Simulation summary

AlB3N4 in #44, at 1 GPa by PBE+D3(BJ) => electron effective mass 0.59 m_e
Pb5Zr3Ti2O15 in #160 by LDA => electron effective mass 0.75 m_e
GeC3O8 in #5, +3% uniaxial strain along [100], other dimensions held by LDA => electron effective mass 1.04 m_e
LiCuCl2 in #166, at 9 GPa by PBE => electron effective mass 0.40 m_e
Hf2ZrTiO8 in #3, -0.8% uniaxial strain along [001] by PBE => electron effective mass 0.95 m_e
B6N5P in #38 by rev-vdW-DF2 => electron effective mass 0.43 m_e
OICl in R-3 by RPBE+D3 => electron effective mass 0.68 m_e
GaAl2BAs4 in #8, +2.4% uniaxial strain along [100] by r2SCAN => electron effective mass 0.18 m_e